Calculated properties

Formula  Space group  Case  Method  Calculated energy gap between occupied and unoccupied states [eV]
Cd2Hg2STe3  Pmm2  neutral Hg vacancy (next to 4 Te), 32-atom cell  DFT (PBEsol)  0.000